First-principles data

1. gaseous SnFCl2, name: dichlorofluorotin: ωB97M-V//ωB97X-D3(BJ) (remark: not checked against measurements) vertical IE 10.05 eV, adiabatic ionization energy 9.05 eV, EA_v 3.35 eV, EA_ad 4.10 eV, vertical detachment energy of the anion 4.58 eV
2. gaseous Ni(CO)3(NCMe), name: (acetonitrile)tricarbonylnickel: PBE0-D3(BJ)//ωB97X-D3(BJ) (remark: not checked against measurements; the double hybrid and the other functionals disagree) vertical IE 7.25 eV, adiabatic ionization energy 6.78 eV, adiabatic electron affinity (optimised anion fragmented but still loosely held together) 1.05 eV
3. gaseous Ti(C5Me5)(OMe)2, name: dimethoxo(pentamethylcyclopentadienyl)titanium: PBE0-D3(BJ)//ωB97X-D3(BJ) (remark: not checked against measurements) vertical IE 6.00 eV, adiabatic ionization energy 5.86 eV
4. gaseous HfMe, name: methylhafnium: CCSD(T)//ωB97X-D3(BJ) (remark: not checked against measurements) vertical IE 6.51 eV, adiabatic ionization energy 6.47 eV, EA_v 0.08 eV
5. gaseous GeHBr2, name: dibromogermyl radical: CCSD(T)//ωB97X-D3(BJ) (remark: not checked against measurements) vertical IE 8.86 eV, adiabatic ionization energy 7.90 eV, EA_v 2.32 eV, EA_ad 3.15 eV, vertical detachment energy of the anion 3.74 eV
6. gaseous Ga(CH2Ph)Cl2, name: (benzyl)dichlorogallium: B2GP-PLYP-D3(BJ)//ωB97X-D3(BJ) vertical IE 8.85 eV
7. gaseous Al(allyl)2, name: bis(allyl)aluminium: ωB97M-V//ωB97X-D3(BJ) (remark: not checked against measurements) vertical IE 6.59 eV, adiabatic ionization energy 5.67 eV, EA_v 0.91 eV, EA_ad 1.33 eV, vertical detachment energy of the anion 1.60 eV
8. gaseous TiCl2I, name: dichloroiodotitanium: PBE0-D3(BJ)//ωB97X-D3(BJ) vertical IE 8.89 eV
9. gaseous SiMe2(iPr), name: isopropyldimethylsilicon: B2GP-PLYP-D3(BJ)//ωB97X-D3(BJ) (remark: not checked against measurements) vertical IE 7.07 eV, adiabatic ionization energy 6.06 eV, EA_v 0.23 eV, vertical detachment energy of the anion 1.42 eV
10. gaseous SeI2, name: selenium diiodide: ωB97M-V//ωB97X-D3(BJ) (remark: not checked against measurements) vertical IE 8.57 eV, adiabatic ionization energy 8.57 eV, EA_ad 2.44 eV
11. gaseous NiOF, name: fluorooxonickel: B2GP-PLYP-D3(BJ)//ωB97X-D3(BJ) (remark: not checked against measurements; the double hybrid and the other functionals disagree) vertical IE 12.71 eV
12. gaseous SiCpMe2, name: (cyclopentadienyl)dimethylsilicon: ωB97M-V//ωB97X-D3(BJ) (remark: not checked against measurements) vertical IE 6.98 eV, adiabatic ionization energy 5.35 eV, EA_v 0.61 eV, EA_ad 1.33 eV, vertical detachment energy of the anion 1.95 eV
13. gaseous NbO(OH)2, name: dihydroxooxoniobium: CCSD(T)//ωB97X-D3(BJ) (remark: not checked against measurements) vertical IE 7.94 eV, adiabatic ionization energy 7.65 eV, EA_v 0.87 eV, EA_ad 1.06 eV, vertical detachment energy of the anion 1.11 eV
14. gaseous SiCl2(PH3), name: dichloro(phosphine)silicon: PBE0-D3(BJ)//ωB97X-D3(BJ) (remark: not checked against measurements) vertical IE 8.45 eV, adiabatic ionization energy 7.70 eV, adiabatic electron affinity (optimised anion fragmented but still loosely held together) 1.04 eV, VDE (fragmented anion, loosely held together) 1.70 eV
15. gaseous W(CO)4(OH2), name: aquatetracarbonyltungsten: r2SCAN-D4//ωB97X-D3(BJ) (remark: not checked against measurements) vertical IE 7.68 eV, adiabatic ionization energy 7.61 eV, EA_v 1.06 eV, EA_ad 1.51 eV, vertical detachment energy of the anion 1.81 eV
16. gaseous WH2F3, name: trifluorodihydridotungsten: ωB97M-V//ωB97X-D3(BJ) (remark: not checked against measurements) vertical IE 9.05 eV, adiabatic ionization energy 8.68 eV, EA_v 0.88 eV